PBE gives Cr4Ba2SiAs3 (P4mm) a ρ of 5.66 g/cm³, an energy relative to competing phases of 216 meV atom⁻¹, an E_coh per atom of 3.77 eV per atom and a total density of states (TDOS) at EF of 0.64 per eV per atom.
HSE06 gives VLiN2 (P4/nmm) a calculated smallest direct band-gap energy Eg,dir of 0.80 eV and a ρ of 3.29 g/cm³.
an independent-particle absorption spectrum (r2SCAN, shifted to HSE06's gap) predicts that Zn2CuCa2P3 (P63/mmc) (gap: HSE06, wavelength: 589, thickness: 500) has a calculated absorption onset relative to the band gap of 1.45 eV, a polarization anisotropy of the absorption onset of 0.49 eV, an abs. coeff. (589 nm) of 0.37 per μm, a maximum theoretical power conversion efficiency (PCE) of a solar absorber layer 500 nm thick of 6.7 %, a refractive index n (λ = 589 nm) of 3.57 and a Δn at 589 nm of 0.185.
PBE predicts that Gd3Re2B10 (P2/m) has a net magnetization of 0.00 μB/atom.
PBE gives V6Ta2Hf (Imma) a volume of 15.5 Å³ per atom.
r2SCAN+U gives Mo2LiO4 (Imma) a ρ of 5.24 g/cm³ and an energy relative to competing phases of 33 meV atom⁻¹.
Experimentally, Ca4YO(BO3)3 (Cm) has a density of 3.269 g/cm³. r2SCAN predicts that calcium yttrium oxoborate (Cm) has a ρ of 3.29 g/cm³, an energy relative to competing phases of 2 meV atom⁻¹ and an E_coh per atom of 6.54 eV per atom.
r2SCAN gives TaTlO3 (R3m) a net magnetization of 0.00 μB/atom.
r2SCAN+U with independent particles and r2SCAN+U's gap predicts that VCr3O6 (R3) (gap: own, wavelength: 589, thickness: 500) has an independent-particle electronic dielectric constant of 6.20.
r2SCAN+rVV10 gives CdNiC2N2 (Cm) a volume of 14.1 Å³ per atom.
HSE06 predicts that PaTlSe3 (Pnma) has a calculated VBM–CBM gap of 1.73 eV.
r2SCAN+D4 gives RhLiH8 (I-4) a formation enthalpy of -0.02 eV per atom.